{"formula": "Sr4PdPb", "sg": "#31", "case": "(100)-oriented surface, 8.0 Å thick film", "xc": "vdW-DF-cx", "remark": "doubtful: it includes the strain energy of another functional's geometry", "surface energy σ [J/m^2]": 0.73}
{"formula": "Sc2In2AlN5", "sg": "#44", "case": "(010)-oriented surface, 6.9 Å thick film", "xc": "PET-MAD-S 1.6 (machine-learned potential)", "surface energy σ [J/m^2]": 1.08}
{"formula": "Hg2ZnSSe2", "sg": "#8", "case": "(010)-oriented surface, 4.2 Å thick film", "xc": "GGA-PBE", "surface energy σ [J/m^2]": 0.13}
{"formula": "FeSb2", "sg": "#58", "case": "(001)-oriented surface, 4.7 Å thick film", "xc": "r²SCAN", "remark": "doubtful: it includes the strain energy of another functional's geometry", "surface energy σ [J/m^2]": 1.04}
{"formula": "TaVC2", "sg": "#123", "case": "(110)-oriented surface, 6.5 Å thick film", "xc": "WC", "remark": "doubtful: it includes the strain energy of another functional's geometry", "surface energy σ [J/m^2]": 1.73}
{"formula": "Nb4PBr", "sg": "#99", "case": "(110)-oriented surface, 7.1 Å thick film", "xc": "GGA-PBE", "surface energy σ [J/m^2]": 0.99}
{"formula": "Fe2CoNi", "sg": "#47", "case": "(110)-oriented surface, 3.9 Å thick film", "xc": "SevenNet-0 (machine-learned potential)", "surface energy σ [J/m^2]": 1.84}
{"formula": "Zr2CN", "sg": "#123", "case": "(110)-oriented surface, 4.7 Å thick film", "xc": "PET-OMat-S (machine-learned potential)", "surface energy σ [J/m^2]": 1.41}
{"formula": "CrB-type ZrPt", "case": "(001)-oriented surface, 12.8 Å thick film", "xc": "PW91", "remark": "doubtful: it includes the strain energy of another functional's geometry", "surface energy σ [J/m^2]": 1.85}
{"formula": "Pt2CuAl6", "sg": "#139", "case": "(100)-oriented surface, 8.3 Å thick film", "xc": "GGA-PBE", "surface energy σ [J/m^2]": 1.32}
{"formula": "LiGdSe2", "sg": "#166", "case": "(11-20)-oriented surface, 8.1 Å thick film", "xc": "PET-OMat-S+D3(BJ) (machine-learned potential)", "surface energy σ [J/m^2]": 0.97}
{"formula": "rock salt ZrC", "sg": "#225", "case": "(001)-oriented surface, 9.3 Å thick film", "xc": "LDA", "remark": "doubtful: it includes the strain energy of another functional's geometry", "surface energy σ [J/m^2]": 2.05, "expt.": "ZrC (Fm-3m): mean surface energy 0.9 J/m²"}
{"formula": "InAlPAs", "sg": "#160", "case": "(11-20)-oriented surface, 12.4 Å thick film", "xc": "GGA-PBEsol", "remark": "doubtful: it includes the strain energy of another functional's geometry", "surface energy σ [J/m^2]": 0.63}
{"formula": "L12 Fe3Pd", "case": "(111)-oriented surface, 8.5 Å thick film", "xc": "MEAM (force field)", "surface energy σ [J/m^2]": 1.98}
{"formula": "Sc2GeHfO7", "sg": "#8", "case": "(010)-oriented surface, 13.2 Å thick film", "xc": "r²SCAN", "surface energy σ [J/m^2]": 1.30}
{"formula": "wurtzite GaP", "sg": "#186", "case": "(10-10)-oriented surface, 6.6 Å thick film", "xc": "GGA-PBE", "remark": "doubtful: it includes the strain energy of another functional's geometry", "surface energy σ [J/m^2]": 0.61, "expt.": "GaP (zinc-blende, F-43m): surface energy 1.9 J/m² ((110) face)"}
{"formula": "Sn3C2Ge", "sg": "#156", "case": "(11-20)-oriented surface, 3.8 Å thick film", "xc": "GGA-PBE", "remark": "doubtful: it includes the strain energy of another functional's geometry", "surface energy σ [J/m^2]": 0.63}
{"formula": "TaWGe2Si2", "sg": "Amm2", "case": "(010) surface, 4.6 Å film", "xc": "LDA", "remark": "doubtful: it includes the strain energy of another functional's geometry", "surface energy σ [J/m^2]": 2.13}
{"formula": "RuVO4", "sg": "#14", "case": "(010)-oriented surface, 9.5 Å thick film", "xc": "PET-OMat-S (machine-learned potential)", "surface energy σ [J/m^2]": 1.16}
{"formula": "CoMn", "sg": "#221", "case": "(110)-oriented surface, 6.0 Å thick film", "xc": "MEAM (force field)", "surface energy σ [J/m^2]": 1.81}
{"formula": "TaCu", "sg": "#166", "case": "(10-10)-oriented surface, 4.8 Å thick film", "xc": "EAM (force field)", "surface energy σ [J/m^2]": 2.01}
{"formula": "IrPtGe2", "sg": "#31", "case": "(100)-oriented surface, 5.5 Å thick film", "xc": "GGA-PBE", "remark": "doubtful: it includes the strain energy of another functional's geometry", "surface energy σ [J/m^2]": 1.47}
{"formula": "ferrite (Fe)", "case": "(001)-oriented surface, 18.4 Å thick film", "xc": "MEAM (force field)", "surface energy σ [J/m^2]": 2.51, "expt.": "Fe (δ, Im-3m): mean surface energy 2.08 J/m² (polycrystal)"}
{"formula": "ZrO2", "sg": "P42/nmc", "case": "(100) surface, 7.2 Å film", "xc": "LDA", "remark": "doubtful: it includes the strain energy of another functional's geometry", "surface energy σ [J/m^2]": 1.35, "expt.": "ZrO2 (tetragonal, P42/nmc): mean surface energy 0.9 J/m² (nanostructure, surface enthalpy, nanocrystalline samples, area from XRD crystallite size, oxide melt solution calorimetry)"}
{"formula": "CsCl-type SiCo", "case": "(110)-oriented surface, 17.7 Å thick film", "xc": "r²SCAN", "remark": "doubtful: it includes the strain energy of another functional's geometry", "surface energy σ [J/m^2]": 1.10}
{"formula": "Ag2In3", "sg": "#164", "case": "(10-10)-oriented surface, 12.2 Å thick film", "xc": "LDA", "remark": "doubtful: it includes the strain energy of another functional's geometry", "surface energy σ [J/m^2]": 0.87}
{"formula": "B20 NiSi", "case": "(001)-oriented surface, 6.8 Å thick film", "xc": "r²SCAN", "remark": "doubtful: it includes the strain energy of another functional's geometry", "surface energy σ [J/m^2]": 1.03}
{"formula": "In5P3As2", "sg": "#160", "case": "(11-20)-oriented surface, 8.4 Å thick film", "xc": "PET-OMat-S (machine-learned potential)", "surface energy σ [J/m^2]": 0.50}
{"formula": "PtNiCuAl2", "sg": "#156", "case": "(11-20)-oriented surface, 6.1 Å thick film", "xc": "GGA-PBEsol", "surface energy σ [J/m^2]": 1.69}
{"formula": "alpha-MoSi2", "sg": "#139", "case": "(001)-oriented surface, 7.8 Å thick film", "xc": "PET-OMAD-S (machine-learned potential)", "surface energy σ [J/m^2]": 2.39}
{"formula": "Mo3InSe3", "sg": "#176", "case": "(10-10)-oriented surface, 15.2 Å thick film", "xc": "TPSS", "remark": "doubtful: it includes the strain energy of another functional's geometry", "surface energy σ [J/m^2]": 0.01}
{"formula": "PbCdSe2", "sg": "Pmn21", "case": "(100) surface, 4.0 Å film", "xc": "GGA-PBE", "remark": "doubtful: it includes the strain energy of another functional's geometry", "surface energy σ [J/m^2]": 0.15}